First-principles data

Crystal, Symmetry, Case, Method, Remark, Result
TaWSe4, P-6m2, "neutral Ta vacancy, 24-atom cell, from the pure elements", DFT (LDA), doubtful: it includes the strain energy of another functional's geometry, defect formation energy 3.86 eV
MnPtRhPd6, Cm, -, mBEEF, not the ground state, DOS near E_F (about ±0.4 eV) 1.110 states/eV per atom; spin polarization near the Fermi level 1.62 %; largest on-site spin moment 4.172 Bohr magnetons